First-principles data

DFT-r2SCAN run on FeMnKSe3 (space group C2221) finished: largest site-resolved magnetic moment = 3.78 μ_B, magnetization = 0.00 T, energy of the lowest non-ferromagnetic order relative to the ferromagnetic state = -488 meV per magnetic atom
r²SCAN+D4 run on ZnLiTeCl (space group Pca21) finished: crystal density = 3.92 g/cm³, formation energy ΔE_cp relative to the most competing phases = 111 meV/atom
DFT-r2SCAN run on GaCsSe3 (space group P21/c) finished: crystal density = 4.34 g/cm³, formation energy ΔE_cp relative to the most competing phases = -3 meV/atom, cohesive energy (E_coh) = 3.17 eV atom⁻¹
r²SCAN+U+rVV10 run on Cs3Mn2Cl9 (space group P1) finished: V/N = 28.5 A^3/atom
DFT-HSE06 run on AuCuO (space group I4/mmm) finished: enthalpy of formation = -0.07 eV atom⁻¹
DD-r²SCANH with spin-orbit coupling run on Cd3LiCsO4 (space group P21/m) finished: E_g^dir − E_g (DD-r2SCANH) = 0.06 eV
r²SCAN+U run on MnCoF4 (space group C2/m) finished: theoretical band gap = 3.19 eV
DFT-HSE06 run on Si2O3Br2 (space group I41) finished: theoretical band gap = 5.67 eV
DFT-PBE run on Co2ScSb (space group Fm-3m) finished: net spin moment = 0.50 μ_B/atom
r²SCAN+U+rVV10 run on Fe2TeCl2 (space group I-4m2) finished: crystal density = 4.00 g/cm³
DFT-r2SCAN run on Na2RhAs (space group Cmcm), no spin finished: enthalpy of formation = -0.30 eV atom⁻¹
DFT-r2SCAN run on AlSrSbTe4 (space group Pnma) finished: net spin moment = 0.00 μ_B/atom